Computed values

DFT (r2SCAN) gives the (105) facet of Th5AsS4 in Immm a surface energy of 0.86 J/m².
DFT (r2SCAN) gives the (01-12) facet of PrAuGa2 in R-3m an adsorption energy of whole CH4 in r2SCAN of -0.28 eV.
r²SCANh predicts that Ag16ScGa7Al8S32 in I-4 has a volume of 21.5 Å³ per atom.
DFT (r2SCAN) predicts that Pt7InGe2 in I4/mmm has a net moment of 0.00 μB per atom.
In experiments on CuAlO2 (rhombohedral, R-3m), the density is 5.104 g/cm³ (X-ray). DFT (r2SCAN) gives 2H-CuAlO2 in P63/mmc a density of 5.14 g/cm³, an energy above competing phases of -27 meV/atom and a cohesive energy of 5.58 eV/atom.
r²SCAN+rVV10 predicts that ZrAsSe in C2/m has a net moment of 0.00 μB per atom.
DFT (r2SCAN) predicts that Ac2SnI2 in R-3m has a net moment of 0.00 μB per atom.
TASK predicts that BaGeTeO6 in P312 has a calculated excess of the least direct gap over the band gap in TASK of 0.16 eV.
DFT (r2SCAN) gives Ta3Zn2N in P4132 a shear modulus of 134 GPa and a Young's modulus of 335 GPa.
r²SCAN+rVV10 predicts that SrMg2As2 in P-3m1 has an elongation of the equilibrium shape of 1.078, a flatness of the equilibrium shape of 1, a share of the equilibrium shape on its main form of face of 89 %, a mean surface energy of the equilibrium shape of 0.69 J/m², a formation energy of a 5 nm particle of -1.008 eV per atom and a sphericity of the equilibrium shape of 0.84.
hybrid DFT (HSE06) predicts that CaAg2SiS4 in I222 has a net moment of 0.00 μB per atom.
HSE06 without dispersion (on r²SCAN+rVV10's structures) predicts that KHCO3 in P21/c (scheme: MBD-FI, parts: layers) has an exfoliation energy in HSE06 without a dispersion term of 34.4 meV/Å².